When C<sub>3</sub>GeSi<sub>4</sub> (P-43m) (uniaxial ε_[111] = +1%, ε<sub>⊥</sub> = 0) is calculated with LAK (remark: doubtful), the density of states within about 0.2 eV of the Fermi level is 0.081 states/eV per atom.
We ran DFT (PBEsol) on Fe<sub>2</sub>Pd<sub>3</sub>Pt<sub>3</sub> (P4mm) (+1.6% biaxial strain parallel to (001)) and found that its density of states within about 0.2 eV of the Fermi level is 1.065 states/eV per atom, its spin polarisation near the Fermi level is -41.22 %, its largest spin moment on one atom is 3.225 μB and its mean in-plane stress, positive in tension is 3.776 GPa.
When CGa<sub>2</sub>O (P3m1) (under uniaxial strain of -1.5% in the [11-20] direction) is calculated with DFT (PBEsol), the density of states within about 0.2 eV of the Fermi level is 0.121 states/eV per atom, the energy relative to the unstrained cell is 1.520 meV/atom and the uniaxial stress, positive in tension is -2.675 GPa.
When NaCl-type FeN is calculated with DFT (r2SCAN) (remark: not the ground state), the density of states within about 0.2 eV of the Fermi level is 0.731 states/eV per atom, the mean Fermi velocity is 5.000 10⁵ m/s and the spin polarisation near the Fermi level is -33.97 %.
We ran DFT (PBE) on HfN<sub>4</sub>VZr<sub>2</sub> (Pmm2) and found that its density of states within about 0.2 eV of the Fermi level is 0.439 states/eV per atom, its spin polarisation near the Fermi level is 18.69 % and its largest spin moment on one atom is 1.432 μB.
When HfNbS4 (I-4m2) (at 5 GPa) is calculated with LAK, the density of states within about 0.2 eV of the Fermi level is 0.345 states/eV per atom.
When MoReS3Se (P3m1) (+1.5% uniaxial strain along [1-100]) is calculated with PBE+D3(BJ), the density of states within about 0.2 eV of the Fermi level is 0.445 states/eV per atom, the energy relative to the unstrained cell is 2.067 meV/atom and the uniaxial stress, positive in tension is 2.409 GPa.
When rock-salt YAs (Fm-3m) is calculated with PW91, the density of states within about 0.2 eV of the Fermi level is 0.113 states/eV per atom.